Computed values

| Formula | Space group | Functional | Remark | Mixing energy relative to BaAu2O2 and SrAu2O2 in the I41/amd structure [meV/atom] |
|---|---|---|---|---|
| BaSrAu4O4 | I-4m2 | HSE06 | doubtful: it includes the strain energy of another functional's geometry | 3.730 |